formula, space group, method, remark, result
Rh₂BaSb, "R3̄m, no. 166", HSE06 hybrid DFT, without LO-TO splitting, highest Γ-point phonon frequency 213 cm⁻¹
RhAgSe₂, "R3m, no. 160", HSE06 hybrid DFT, -, cell parameter a 3.725 angstrom; cell length c 20.71 angstrom; ρ 7.379 g/cm3; mean nearest-neighbor separation 2.502 angstrom